Calculated properties

crystal & case & theory & remark & result \\
\hline
bare W(110) & reaction [C8H20NSi]* + Hf(NMe2)4 → NMe2* + [C8H20NSi]Hf(NMe2)3* (Hf(NMe2)4 = tetrakis(dimethylamido)hafnium) at a full inhibitor layer of butyl(dimethylamino)dimethylsilane (bound by SiMe2(nBu)(NMe2) → SiC8H20N* + ½ H2; 2.0 per nm²), less one molecule per cell,, 1.48 nm² cell & r2SCAN+rVV10 & not checked against measurements & E(adsorbed products) − E(separated reactants) -0.42 eV \\
clean (0001) facet of Ru & reaction HfCl4 → HfCl3* + Cl* at a full inhibitor layer of HCOOH (bound by HCOOH → CHO2* + ½ H2; 7.6 per nm²), less one molecule per cell,, 1.57 nm² of surface per supercell & rev-vdW-DF2//r2SCAN+rVV10 & not checked against measurements; the inhibitors move aside, over an unknown barrier & E(adsorbed products) − E(separated reactants) -0.40 eV \\
O-covered TiN(111) (1 ML O in the sites the next N layer would occupy), 1/3 of the O carrying H & reaction O-H* + WF6 → O-WF5* + HF, 0.93 nm² of surface per supercell & optB88-vdW//r2SCAN+rVV10 & not checked against measurements & E(adsorbed products) − E(separated reactants) -0.43 eV; reaction energy between isolated reactants and isolated products -0.15 eV; byproduct desorption energy, E_des 0.28 eV \\
clean (110) facet of Mo & reaction [C2H3O]* + Ru(EtCp)2 → EtCp* + [C2H3O]Ru(EtCp)* (Ru(EtCp)2 = bis(ethylcyclopentadienyl)ruthenium) at a full inhibitor layer of acetic acid (bound by AcOH → C2H3O* + O* + ½ H2; 3.9 per nm²), 1.54 nm² of surface per supercell & r2SCAN+rVV10 & not checked against measurements; a product has no bond to the surface, and might desorb & E(adsorbed products) − E(separated reactants) 1.32 eV \\
CHCHCHCHC* → CCHCHCHC* + H* on Rh(111) & - & optB88-vdW//rev-vdW-DF2 & not checked against measurements & ΔE_rxn (species adsorbed separately) -0.21 eV \\
silicon (100)-(2×1) with a single bromine on each dimer atom & etch step (*Si)2(*SiBr)SiBr + H(g) → Si-H-Si, with the radical bridging the two atoms whose bond has parted (H• breaking the Si-Si dimer bond), periodic surface cell, 1.18 nm² in area & rev-vdW-DF2//r2SCAN+rVV10 & not checked against measurements; the product isn't quite the equation's & energy of reaction at the most stable site found, referenced to the separated reactants -1.31 eV \\
amorphous SiO2 with 4.1 OH per nm² & reaction O-H* + MoO2Cl2 → O-MoO2Cl* + HCl at a full inhibitor layer of butylphosphonic acid (bound by BuPO3H2 + OH* → PC4H10O3* + H2O; 3.4 per nm²), less one molecule per cell,, 1.45 nm² cell & ωB97M-V//r2SCAN+rVV10 & not checked against measurements; one patch of a glass that a learned potential made; the slab has a lower form & E(adsorbed products) − E(separated reactants) -0.40 eV \\
a-HfO2 (6.7 OH/nm²) & reaction C4H7O2* + H* → C3H8 + CO2* at a full inhibitor layer of butanoic acid (bound by nPrCOOH + OH* → C4H7O2* + H2O; 5.0 per nm²), 1.19 nm² of surface per supercell & r2SCAN+rVV10 & this method missed its lab check on layers' densities and losses; a product that is written as adsorbed lies loose; one patch of a glass that a learned potential made; other bonds change too & ΔE_r (products adsorbed on the surface) 1.39 eV; reaction energy to the separated products 1.84 eV; byproduct desorption energy, E_des 0.45 eV \\
H/Si(001)-(2×1), H-covered everywhere but the reaction site & reaction GeH3* → GeH* + H2(g) (elimination from an adsorbed fragment; the group's H leaves with one of its own H atoms) at the two atoms of one dimer (Ge-GeH3 and Ge-H), slab model with a 2.36 nm² lateral cell & r2SCAN+rVV10 & not checked against measurements & reaction energy to the separated products 1.41 eV; ΔE_rxn (adsorbed products, before desorption) 1.39 eV; E_des (product) 0.02 eV \\
a-TiO2 (4.1 OH/nm²) & reaction [C4H9S]* + TiCl4 → Cl* + [C4H9S]TiCl3 at a full inhibitor layer of butanethiol (bound by BuSH + OH* → C4H9S* + H2O; 2.7 per nm²), 1.46 nm² of surface per supercell & ωB97M-V//r2SCAN+rVV10 & not checked against measurements; in the adsorbed product the ligand only bridges to the surface; one patch of a glass that a learned potential made & E(adsorbed products) − E(separated reactants) -1.14 eV \\
CH2OH* fragmentation step giving CH2* + OH* on an Ir(211) slab & - & optB88-vdW//rev-vdW-DF2 & not checked against measurements & ΔE_rxn (species adsorbed separately) -0.85 eV \\
the reaction Al(C2H5)2(hfac)* → Al(C2H5)2* + hfac* on Al-terminated θ-CuAl2(001) & hfac: hexafluoroacetylacetonate & RPBE//rev-vdW-DF2 & this method puts whole depositions too far uphill; the surface itself rearranges & ΔE_rxn (species adsorbed separately) 0.25 eV \\
SiCl2I2(ads) → SiCl2I(ads) + I(ads) on CoSi(100) with mixed Co/Si termination & - & rev-vdW-DF2 & not checked against measurements; an adsorbed state has a lower form, perhaps behind a barrier & ΔE_rxn (species adsorbed separately) -1.52 eV \\
elementary step MoI* + H* → Mo* + HI* on Mo3Si(110) with Si termination & - & RPBE//rev-vdW-DF2 & this method puts whole depositions too far uphill & ΔE_rxn (species adsorbed separately) 1.78 eV \\
a-Al2O3 (7.2 OH/nm²) & reaction O-H* + AlMe3 → O-AlMe2* + CH4 (AlMe3 = trimethylaluminium), 1.11 nm² of surface per supercell & optB88-vdW//r2SCAN+rVV10 & not checked against measurements; one patch of a glass that a learned potential made; the slab has a lower form & E(adsorbed products) − E(separated reactants) -3.58 eV; reaction energy between isolated reactants and isolated products -3.31 eV; byproduct desorption energy, E_des 0.27 eV \\
bare Cu(111) & reaction [C4H9S]* + Ru(tmm)(CO)3 → [C4H9S]Ru(tmm)(CO)2* + CO (Ru(tmm)(CO)3 = tricarbonyl(trimethylenemethane)ruthenium) at a full inhibitor layer of diethyl sulfide (bound by Et2S → C4H9S* + ½ H2; 2.7 per nm²), 1.48 nm² cell & optB88-vdW//r2SCAN+rVV10 & not checked against measurements & E(adsorbed products) − E(separated reactants) 0.65 eV \\